Calculated properties

crystal; symmetry; method; abs. cross section per particle volume (small sphere in water, 400–700 nm) [μm²/μm³]; abs. cross section per particle volume (small sphere in water, 700–1350 nm) [μm²/μm³]
Ti4IrS8; C2/m; r2SCAN meta-GGA; 15; 8.2
LaIrPtGa2; P4/nmm, #129; r2SCAN meta-GGA; 17; 5.6
SmNiSi2; Cmcm, #63; r2SCAN meta-GGA; 15; 7.1
V5WSi2; P-4m2, #115; r2SCAN meta-GGA; 9.6; 3.6
Ca3IrAl3Si2; P-62m; r2SCAN meta-GGA; 16; 5.5
NbVNiRh; Pmmm, #47; r2SCAN meta-GGA; 11; 3.4
NbRhAs; Pnma; r2SCAN meta-GGA; 11; 4.1
La3InAl2; P-3m1, #164; r2SCAN meta-GGA; 15; 3.3
Sc2Pd2Ga3; C2/m, #12; r2SCAN meta-GGA; 21; 5.1
Y6As2P3Te; C2/m, #12; r2SCAN meta-GGA; 10; 3.4
LaNiAs2; I-4m2, #119; r2SCAN meta-GGA; 16; 7.8
Ba2CuGa3Sn4; P-4m2, #115; r2SCAN meta-GGA; 13; 4.8
NiCoSe4; P2/m, #10; r2SCAN+rVV10; 16; 5.0
Au4Ga3Sb3; P3m1; r2SCAN meta-GGA; 12; 2.8
TmCu2Ge2; I4/mmm; r2SCAN meta-GGA; 16; 5.4
Ti5Nb5As6; Amm2, #38; r2SCAN meta-GGA; 14; 3.9